According to HSE06, an O vacancy holding one H in amorphous In-Zn oxide (In:Zn = 1:2) (mean over 5 sites with 2 In + 2 Zn around the site) (remark: a learned potential made the glass; not checked against measurements) has a vacancy-filling energy per H relative to H2 gas, with charge +2 empty and +1 filled and the Fermi energy at the conduction-band minimum (negative if favorable) of -0.19 eV. At the r2SCAN level, one H substituting for O in amorphous In-Ga-Zn oxide (In:Ga:Zn = 1:2:1) (mean over sites) (remark: a learned potential made the glass; not checked against measurements) shows a vacancy-filling energy per H relative to H2 gas, with charge 0 empty and +1 filled and the Fermi energy at the conduction-band minimum (negative if favorable) of -0.53 eV and a vacancy-filling energy per H relative to H2 gas, with charge +2 empty and +1 filled and the Fermi energy at the conduction-band minimum (negative if favorable) of -0.52 eV. According to DD-PBE0, two H trapped at one O vacancy in amorphous In–Zn–O with an In:Zn cation ratio of 2:1 (mean over sites) (remark: a learned potential made the glass; not checked against measurements) has a vacancy-filling energy per H relative to H2 gas, with charge 0 empty and 0 filled and the Fermi energy at the conduction-band minimum (negative if favorable) of 0.19 eV and a vacancy-filling energy per H relative to H2 gas, with charge +2 empty and 0 filled and the Fermi energy at the conduction-band minimum (negative if favorable) of 0.40 eV. At the HSE06 level, an H-occupied O vacancy in amorphous In-Ga oxide with In:Ga = 1:1 (mean over 6 sites with 1 In + 2 Ga around the site) (remark: a learned potential made the glass; not checked against measurements) shows a vacancy-filling energy per H relative to H2 gas, with charge +2 empty and +1 filled and the Fermi energy at the conduction-band minimum (negative if favorable) of -0.03 eV.